| Crystal | Space group | System | Method | Remark | Work function φ [eV] | measured |
|---|---|---|---|---|---|---|
| fcc cobalt | - | (001) surface plane, 3.5 Å film | PBEsol | - | 4.76 | Co (fcc, Fm-3m): work function = 5 eV |
| MoNi | P4/mmm, #123 | (101) surface plane, 10.7 Å film | PBEsol | - | 4.98 | - |
| CoAgSn2 | Pmn21 | (100) surface, 5.8 Å film | PBEsol | - | 4.26 | - |
| delta′-niobium nitride | P63/mmc, #194 | (10-10) surface plane, 5.1 Å film | PBEsol | - | 3.60 | NbN (phase not stated): work function = 3.92 eV |
| N3NbTa2 | Amm2, #38 | (010) surface plane, 8.8 Å film | PBE | - | 4.35 | - |
| MoTaW2 | Cmm2, #35 | (010) surface plane, 6.8 Å film | PBEsol | - | 4.84 | - |
| CrB-type molybdenum monoboride | - | (001) surface plane, 4.6 Å film | PW91 | - | 4.09 | - |
| MoO6Re | - | isolated sheet | PBE | doubtful | 6.51 | - |